First-principles data

At the transition-state theory on ωB97M-V//r2SCAN+rVV10 level, the reaction O-H* + HfCl4 → O-HfCl3* + HCl at a full inhibitor layer of isopropanol (bound by iPrOH + OH* → C3H7O* + H2O; 5.0 per nm²) on a-HfO2 (6.7 OH/nm²) (10 Pa gas pressure, 1.19 nm² cell) (remark: not checked against measurements; from a constrained structure, not a true saddle; includes a rearrangement of the surface; one patch of a glass that a learned potential made; other bonds change too; with estimated vibrations) shows a log10 of the net rate per site in s⁻¹, ignoring competing reactions (150 °C) of -21.9, a log10 of the net rate per site in s⁻¹, ignoring competing reactions (250 °C) of -18.0 and a log10 of the net rate per site in s⁻¹, ignoring competing reactions (350 °C) of -15.3.